Calculated properties

Zn2Pd3Mg3 (No. 71) / DFT (r2SCAN) / crystal density: 7.07 g/cm^3 / energy relative to competing phases: 22 meV/atom / cohesive energy: 3.11 eV/atom / density of states at the Fermi level: 0.24 per eV per atom
ordered Sn0.75Si0.25 (No. 115) / r²SCAN+rVV10 / shear modulus: 32 GPa / E: 80 GPa
LiNiIrF6 (P42nm) / r²SCAN+U / computed Eg: 2.65 eV
Zr2CN (No. 166) / r²SCAN+rVV10 / crystal density: 6.92 g/cm^3 / energy relative to competing phases: 8 meV/atom / cohesive energy: 7.70 eV/atom / density of states at the Fermi level: 0.24 per eV per atom
MgNa2Br2Cl2 (No. 65) / hybrid DFT (HSE06) / computed minimum direct band gap: 5.97 eV
ScNdSb (No. 139) / DFT (r2SCAN) (remark: 4f moments left out) / largest local moment: 0.53 μB / spontaneous magnetization: 0.00 T / Fermi-level spin polarization magnitude: 0.00 % / min(E_non-FM) − EFM: -9 meV per magnetic atom
InSbSe(010) surface (No. 62), atoms: as cut / band alignment in G0W0 (on r²SCAN's bands) / G₀W₀ ionisation potential (IP): 5.57 eV / electron affinity χ at the G_0W_0 level: 4.37 eV
delafossite FeAgO2 (No. 166) / r²SCAN+U / shear modulus: 41 GPa / E: 112 GPa
CuTbOS (No. 129) / DFT (r2SCAN) / crystal density: 7.39 g/cm^3 / energy relative to competing phases: 26 meV/atom
MgPb2Ba3O8(012) surface (No. 6) / DFT (r2SCAN) / γ_surf: 0.67 J m⁻²
Ti4O5(001) surface (No. 87) / DFT (PBEsol) / γ_surf: 1.05 J m⁻²
Ir3HfMg2(110) surface (No. 65) / DFT (r2SCAN) / γ_surf: 2.33 J m⁻²
Cd2Hg2MgTe5 (No. 119), Ag interstitial / r²SCAN+rVV10 / lattice volume expansion due to a single silver interstitial: 25.0 Å^3 / total magnetic moment of the cell with one extra Ag atom relative to the pristine cell: 0.00 μB
PbSb2O6-type CaSb2O6 / an optimally tuned hybrid (PBE-based) / tuned SR EXX fraction: 26.8 % / quadratic spread of the Wannier function used to tune the functional: 0.93 Å²
In6Se7(102) surface (No. 11) / r²SCAN+rVV10 / γ_surf: 0.43 J m⁻²
BeCo2Si (No. 123) / DFT (r2SCAN) / net magnetic moment μ: 0.00 Bohr magnetons per atom